Computed values

formula	symmetry	system	theory	N(E) within ~0.4 eV of E_F [states/eV per atom]
AsPd2PtSr	C2/m	Y_{Sr}, 1/6 substitution	r2SCAN+SOC	0.442
Zr2Pd9Cu	P4/mmm	neutral Zr vacancy, 24-atom cell	HSE06	0.607
ZrIr2In	I4/mmm	Sn substituting for In, 1 in 8	AM05	0.272
HfNZr2	Cmc21	neutral V_{Hf}, 32 atoms per supercell	r²SCAN	0.694